{"compound": "amorphous InGaZnO4", "system": "Zn atom (bonded to 4 O; 3.58 Å from the defect) at an O vacancy holding one H (charge +1; as H on metal; the missing O was bonded to 1 Ga and 2 Zn; nearest metals Ga at 1.7 Å, Zn at 2.2 Å, Zn at 2.3 Å, Ga at 3.2 Å and Ga at 3.4 Å)", "method": "r²SCAN", "remark": "such values missed their lab check; a learned potential made the glass", "quadrupole coupling C_Q of ⁶⁷Zn [MHz]": 31.4, "field-gradient asymmetry η": 0.26}